Computed values

We ran DFT (r2SCAN) on ordered K1.5Na0.5AgAs (space group Pm) and found that its lattice constant a is 6.216 Å, its lattice constant b is 5.875 Å and its lattice constant c is 6.333 Å.

When Zr2N (space group P-3m1) is calculated with DFT (r2SCAN), the lattice constant a is 3.290 Å, the density is 6.621 g/cm³, the mean distance to the nearest neighbour is 2.280 Å and the mean distance from Zr to its 3 nearest neighbours is 2.280 Å.

We ran DFT (r2SCAN) on ordered Hf0.5Ti0.5N (space group Pmmn) and found that its lattice constant a is 3.114 Å, its lattice constant b is 4.397 Å, its lattice constant c is 6.206 Å, its density is 9.940 g/cm³, its mean distance to the nearest neighbour is 2.162 Å and its shortest distance between two atoms is 2.136 Å.

When B substituting for Si (site 7 of 9) in Si (space group P21/m) (1 in 36) is calculated with DFT (r2SCAN), the lattice constant a is 6.594 Å, the lattice constant b is 3.790 Å, the lattice constant c is 14.67 Å, the mean distance from the doped site to its 4 nearest neighbours is 2.103 Å and the change in volume per atom is -2.550 %.

When ScVO4 (I41/amd) is measured, the density is 3600 kg/m³. When scandium orthovanadate (space group Cmcm) is calculated with hybrid DFT (HSE06), the lattice constant a is 5.670 Å, the lattice constant b is 8.485 Å, the lattice constant c is 6.554 Å, the density is 3.368 g/cm³, the mean distance to the nearest neighbour is 1.761 Å and the mean distance from V to its 4 nearest neighbours is 1.707 Å.

We ran DFT (r2SCAN) on Co_Fe (site 4 of 6) in MnFe6Pt3Ni4 (space group P4mm) (Co doping level: 16.7%) and found that its lattice constant a is 2.663 Å, its mean distance from the doped site to its 12 nearest neighbours is 2.595 Å and its change in volume per atom is -0.732 %.

We ran DFT (r2SCAN) on La2PdGa10 (space group I4/mmm) and found that its lattice constant a is 4.414 Å, its lattice constant c is 26.06 Å, its density is 7.073 g/cm³, its mean distance to the nearest neighbour is 2.647 Å and its shortest distance between two atoms is 2.447 Å.

We ran DFT (PBEsol) on WPt2 (space group Immm) and found that its lattice constant a is 2.760 Å, its lattice constant b is 3.938 Å and its lattice constant c is 8.264 Å.